At the r2SCAN+U level, perovskite DyVO₃ (remark: 4f moments left out) shows a magnetic moment of 0.00 μB per atom. At the DFT-r2SCAN level, Ba₂AgO₃ in #71 shows a compression modulus of 86 GPa. According to r2SCAN+DMFT at 600 K with a fixed double counting, paramagnetic, Co₁₁Pt₄Ge in #139 (double counting: fixed, bands: r2scan, kelvin: 600) has a DMFT gap in the paramagnetic phase of 0.0 eV, a largest dynamically screened local magnetic moment along a single axis in the paramagnetic phase (DMFT) of 0.96 μB and a largest instantaneous local magnetic moment along one axis from DMFT of 1.65 μB. According to r2SCAN+U, VAsO₃ in #62 has a rigidity modulus of 84 GPa and a Young's modulus E of 213 GPa. According to HSE06 fit to orders, Sr₈ScAl₃Ru₄O₂₄ in #221 (transition: Curie) has a mean-field Curie temperature from HSE06 energy mapping of 111 K and a HSE06 Weiss constant from a fit to ordered spin states of -307 K. At the DFT-r2SCAN level, Ca₃ScAlSb₄ in #55 shows a calculated minimum direct band gap of 0.21 eV. According to DFT-r2SCAN, Mg₃GaN₃ in #9 has a rigidity modulus of 68 GPa and a Young's modulus E of 172 GPa. According to DFT-r2SCAN, SrTa₃O₄ in #65 has a crystallographic density Dx of 10.45 g cm⁻³, an energy relative to competing phases of 132 meV per atom, an E_coh of 7.07 eV per atom and a total DOS at the Fermi energy of 0.28 per eV per atom. At the DFT-r2SCAN level, Y3AlH4 in P4/mmm shows a rigidity modulus of 51 GPa and a Young's modulus E of 126 GPa. According to r2SCAN+U+rVV10, NiZrF7 in P21/c has an E_f of -3.04 eV per atom. According to DFT-r2SCAN, the (11-1) surface of W3MnCo4B4 in Pm has a surface energy of 3.39 J/m^2. At the DFT-r2SCAN level, BeSiN₂ in #8 shows an E_f of -1.36 eV per atom. At the DFT-r2SCAN level, MgSi₅ in #57 shows a magnetic moment of 0.00 μB per atom. At the DFT-r2SCAN level, Ba₅CAs₂ in #122 shows a crystallographic density Dx of 4.45 g cm⁻³, an energy relative to competing phases of 42 meV per atom and an E_coh of 3.77 eV per atom. At the r2SCAN+rVV10 level, Sc₂TeO₆ in #136 (spin-unpolarized) shows an E_f of -2.75 eV per atom. At the DFT-r2SCAN level, VPdSi in Pnma shows a largest local moment of 1.90 μB, a magnetisation μ0M of 0.00 T, an absolute value of the spin polarization at EF of 0.00 % and an energy change from FM to the most stable non-FM ordering of -139 meV per magnetic atom.